tetragonal V2Pd9Ni [P4/mmm, no. 123]
functional: r2SCAN
lattice parameter a: 3.856 Å
length of lattice vector c: 11.63 Å

orthorhombic LiLaSn2 [Cmcm, no. 63], Lu_La, 25% Lu doping
functional: r2SCAN
remark: doubtful: the cells may differ in a second way, such as a distortion that only some of them made, so their differences needn't come from the stated change
lattice parameter a: 4.605 Å
lattice constant b: 19.10 Å
length of lattice vector c: 4.500 Å
average distance from the dopant site to its 14 nearest neighbors: 3.497 Å
volumetric strain based on volume per atom: -2.292 %

cubic potassium hexachloromanganate(II) (K4MnCl6) [Im-3m, no. 229]
functional: r2SCAN
lattice parameter a: 8.881 Å

rhombohedral RbYIn2Cl6 [R3, no. 146], S_Cl (site 2 of 2), 1 out of 24
functional: PBEsol
lattice parameter a: 7.590 Å
length of lattice vector c: 19.76 Å
volumetric strain based on volume per atom: -1.521 %

tetragonal HfZr2Pd [P4/mmm, no. 123], Ni_Pd, 1 out of 8
functional: r2SCAN
lattice parameter a: 3.270 Å
length of lattice vector c: 7.609 Å
average distance from the dopant site to its 8 nearest neighbors: 2.851 Å
volumetric strain based on volume per atom: -0.615 %

β-molybdenum diboride [R-3m, no. 166], Cl_B (site 2 of 2), 1 out of 16
functional: r2SCAN
lattice parameter a: 3.039 Å
length of lattice vector c: 22.21 Å
average distance from the dopant site to its 3 nearest neighbors: 2.198 Å
volumetric strain based on volume per atom: 8.201 %

InGa5P4As2 [Cm], Zn substituting for Ga (site 4 of 5), 1 in 15
functional: r2SCAN
lattice parameter a: 14.76 Å
lattice constant b: 3.918 Å
length of lattice vector c: 9.438 Å
average distance from the dopant site to its 4 nearest neighbors: 2.420 Å
volumetric strain based on volume per atom: -0.271 %

Hf6FeIn2 [P-62m], Ag substituting for In, 1 in 6
functional: r2SCAN
lattice parameter a: 8.008 Å
length of lattice vector c: 3.325 Å
average distance from the dopant site to its 11 nearest neighbors: 3.068 Å
volumetric strain based on volume per atom: -0.632 %